Simulation summary

1. reduced-density amorphous InGaZnO4 (ρ = 5.24 g cm⁻³), O atom (bonded to 1 In, 1 Ga and 1 Zn at 1.85 to 2.16 Å), defect-free, quenched sample 7: r²SCAN (remark: such values missed their lab check; a learned potential made the glass) quadrupole coupling C_Q of ¹⁷O 5.13 MHz, field-gradient asymmetry η 0.57
2. a stack of h-BN on monolayer WSe2, interface 2: TASK (remark: the same calculation in HSE06 missed its lab check) valence band offset (VBM of monolayer WSe2 less that of h-BN) 1.31 eV, conduction band offset (CBM of h-BN less that of monolayer WSe2) 3.08 eV
3. 4H-silicon carbide, (Ti_Si–Va_Si) defect complex, 4H polytype, charge -3, spin 1/2, on the hexagonal site of Si and the quasi-cubic site of Si, about C1 symmetry, nucleus: Si with 4 C at 1.83 to 1.91 Å, 1.83 Å from the atom with the most spin, the lower in isotropic coupling's size of 2 such: HSE06 net spin on the atom (in its Voronoi cell) 0.010 electrons, net s spin on the atom (in its PAW sphere) -0.003 electrons, net p spin on the atom (in its PAW sphere) -0.008 electrons, net d spin on the atom (in its PAW sphere) 0.011 electrons
4. gaseous tris(tert-butyl)gallium (Ga(tBu)3), Ga atom (bonded to 3 C), isolated molecule: r2SCAN ΔSCF on r2SCAN+rVV10 geometries (remark: its lab check passed, but lacked some of these elements; its calibration, in a metal, may not carry over) core-level Ga 2p3/2 binding energy (from the vacuum level, calibrated to one measured line) 1122.48 eV
5. clean Ru(0001), reaction RuCp2 → C10H9Ru* + H* (by C-H scission; RuCp2 = bis(cyclopentadienyl)ruthenium) at a full inhibitor layer of aniline (bound by aniline → C6H6N* + ½ H2; 1.9 per nm²), less one molecule per cell,, 1.57 nm² cell, gas at 10 Pa: transition-state theory on r2SCAN+rVV10 (remark: not checked against measurements; with estimated vibrations) Arrhenius activation energy of the reaction from the adsorbed state (250 °C) 0.79 eV, log10 of the prefactor of the reaction from the adsorbed state in s⁻¹ (250 °C) 13.1, log10 of the rate constant of the reaction from the adsorbed state in s⁻¹ (250 °C) 5.5, log10 of the reverse rate constant in s⁻¹ (250 °C) 7.7, log10 of the reaction probability per collision (250 °C) 0.0
6. aluminum antimonide (AlSb) (space group F-43m), (110) antiphase boundary, with 10×10²⁰ free electrons per cm³: r²SCAN expansion normal to the fault 0.178 Å
7. heavily doped SiGe (F-43m) with 1.56% substitution of Si by Ga ([Ga] = 3.7×10²⁰ cm⁻³), ordered alloy, periodic array of neutral dopants, at the undoped r2SCAN lattice, site symmetry -43m: r²SCAN (remark: not checked against measurements) mean nearest-neighbor distance of Ga 2.415 Å, displacement of Ga from the lattice site 0.00 Å, mean nearest-neighbor distance of the replaced atom in the undoped host 2.402 Å
8. splitting of surface-bound AlCl into adsorbed aluminum and chlorine atoms on Cu(111): RPBE//rev-vdW-DF2 activation barrier from the adsorbed reactant 1.37 eV, energy of the transition state relative to the gas-phase reactant -0.40 eV